Computed values

We ran DFT-r2SCAN on a Ga atom (bonded to 4 O; 2.60 Å from the defect) at interstitial H (charge -1; as a hydroxyl; nearest metals Zn at 2.2 Å, Ga at 2.4 Å, Ga at 2.6 Å, In at 2.7 Å and Ga at 3.1 Å) in amorphous InGaZnO4 (remark: not checked against measurements; a learned potential made the glass; the structure isn't a minimum in HSE06; metals trap two of the electrons, and in HSE06 such forms are almost never as stable as charge +1; includes a lasting rearrangement of the glass; without the cell's charged background, about 0.2 eV higher per unit of positive charge; with the core hole its sign may differ) and found that its initial-state Ga 1s binding-energy shift (relative to its element's mean in the defect-free film) is -0.09 eV and its initial-state Ga 1s binding-energy shift (relative to the same atom without the defect) is -0.11 eV.
When a Ga atom (bonded to 5 O; to 4 O without the defect; 3.79 Å from the defect) at interstitial H (charge -1; as a hydroxyl; nearest metals Ga at 2.4 Å, Ga at 2.6 Å, Ga at 2.7 Å, Ga at 2.8 Å and Ga at 2.9 Å) in Ga<sub>2</sub>O<sub>3</sub> in the amorphous phase is calculated with DFT-r2SCAN (remark: not checked against measurements; a learned potential made the glass; metals trap two of the electrons, and in HSE06 such forms are almost never as stable as charge +1; includes a lasting rearrangement of the glass; without the cell's charged background, about 0.2 eV higher per unit of positive charge; with the core hole its sign may differ), the initial-state Ga 1s binding-energy shift (relative to its element's mean in the defect-free film) is -0.19 eV and the initial-state Ga 1s binding-energy shift (relative to the same atom without the defect) is -0.03 eV.